Pt2Fe2NiSi2 [Cm] by HSE06 → ΔHf -0.51 eV/atom
Cd2ZnSe3 [#44], Br_Se (next to 2 Cd and 2 Zn), site fraction 1/15 by SevenNet-0 (machine-learned potential) → energy of substitution -0.24 eV
Cd5Zn2S7 [#1] by HSE06 → calculated largest eigenvalue gap in the neighborhood of the Fermi level 2.330 eV, calculated HOMO-LUMO gap 2.330 eV
Sc2Ta3C4 (0 0 1) [#12], film 6.9 angstroms in thickness by HSE06 → calculated Eg 0.00 eV
LaYInGa (1 1 0) [#99], film 5.2 angstroms in thickness by LDA → work function Φ 3.29 eV
Ag2CuSnSe4 [I-4], (100) surface, 8.8 Å film by PBEsol → near-Fermi-level density of states (DOS, window half-width ≈ 0.2 eV) 0.516 states/eV per atom
Sn3Pt2S10 [C2/m] by SevenNet-0+D3(BJ) (machine-learned potential) → bulk modulus B0 29 GPa
Pb3SnSe2Te2 [P1], Bi substituting for Te (next to 4 Pb and 2 Sn), 1 in 8 by optB88-vdW (remark: doubtful: it includes the strain energy of another functional's geometry) → energy of substitution 1.62 eV
Hf2TiC3 [#164], Si_C (site 3 of 4), site fraction 1/24 by r2SCAN → near-Fermi-level density of states (DOS, window half-width ≈ 0.4 eV) 0.153 states/eV per atom
Hf2PdGe2 [#127], In_Ge, site fraction 1/12 by BEEF-vdW → near-Fermi-level density of states (DOS, window half-width ≈ 0.4 eV) 0.435 states/eV per atom
Ti5O2 (0 0 1) [#15], film 10.7 angstroms in thickness by LDA → work function Φ 3.02 eV
AgBrCl [#8], nanosheet, 1L by rVV10 (remark: doubtful) → work function Φ 6.44 eV
Ti4TaRu (0 1 0) [#12], film 6.7 angstroms in thickness by HSE06 (remark: doubtful: it includes the strain energy of another functional's geometry) → surface energy σ 2.34 J m⁻²
PdAu2Cu2Zn2 (0 0 1) [#12], film 18.8 angstroms in thickness by vdW-DF3-opt2 → work function Φ 4.93 eV
Rb2MnHgCl6 [Fm-3m], (100) surface, 7.2 Å film by r2SCAN+rVV10 (remark: not the ground state; doubtful: the run may have ended in a false, metastable or unconverged electronic or spin state) → surface energy σ 0.46 J m⁻²
HfPd5In4 [P4/mmm], (110) surface, 9.4 Å film by r2SCAN → mean nearest-neighbour distance 2.753 Å, z_max − z_min of the slab's atomic positions 7.400 Å, shortest interatomic distance 2.672 Å
Y4RuCu2Zn (11-20) [#166], film 4.9 angstroms in thickness by PBEsol → surface energy σ 1.13 J m⁻²
NbWMo2Se8 [Imm2], neutral Se vacancy (site 4 of 4), 24-atom cell by GFN1-xTB (tight binding) (remark: doubtful: the cells may differ in a second way, such as a distortion that only some of them made, so their differences needn't come from the stated change) → near-Fermi-level density of states (DOS, window half-width ≈ 0.4 eV) 0.256 states/eV per atom
Ta5Pd [Cmmm], (010) surface, 6.7 Å film by PBEsol → surface energy σ 3.03 J m⁻²
BaHSeBr [Cmc21] by PBEsol (remark: doubtful) → electron effective mass 0.73 m0
scandium monosulfide [#194], W_Sc, site fraction 1/16 by HSE06 → energy of substitution 5.19 eV
AgAlO2 [Pna21], Zn substituting for Al, 1 in 8 by MACE-MPA-0+D3(BJ) (machine-learned potential) → energy of substitution 5.21 eV
Ag2PdO2 [#12] by r2SCAN → calculated Eg 0.75 eV
tetragonal silicon disulfide, Cu_Si, site fraction 1/8 by CAM-B3LYP → calculated largest eigenvalue gap in the neighborhood of the Fermi level 3.517 eV, calculated HOMO-LUMO gap 0.000 eV, total spin magnetic moment of the cell 1 Bohr magnetons, largest on-site spin moment 0.137 Bohr magnetons
Ba2Zn3In4Sn [P-4m2], Sr substituting for Ba, 25% Sr by PBEsol (remark: doubtful: the k-mesh, or the interpolation on it, may be too coarse) → near-Fermi-level density of states (DOS, window half-width ≈ 0.4 eV) 0.349 states/eV per atom
Hf5TiN6 [P-6m2], Zr substituting for Hf (site 3 of 3), 1 in 20 by r2SCAN → unit-cell edge length a 3.115 Å, c-axis lattice parameter 16.14 Å, average distance from the dopant site to its 6 nearest neighbors 2.274 Å, volumetric strain based on volume per atom 0.155 %
BaMg4Pd [#51] by r2SCAN+SOC → near-Fermi-level density of states (DOS, window half-width ≈ 0.4 eV) 0.567 states/eV per atom
CoCu2Al8 [C2/m], (001) surface, 5.0 Å film by r2SCAN → surface energy σ 1.11 J m⁻²
Ga2BN3 [#44] by r2SCAN+D3(BJ) → calculated largest eigenvalue gap in the neighborhood of the Fermi level 3.147 eV, calculated HOMO-LUMO gap 3.147 eV
Zr2Ni2P3 [#2], Fe_Ni (site 1 of 2), site fraction 1/8 by PBEsol → energy of substitution 0.23 eV
Co2AlSi2 [P-3m1], Pt substituting for Al, 1 in 6 by PBEsol → near-Fermi-level density of states (DOS, window half-width ≈ 0.4 eV) 0.449 states/eV per atom
Ba4SbTe2Br (1 0 0) [#139], film 10.3 angstroms in thickness by PBEsol → EA 2.63 eV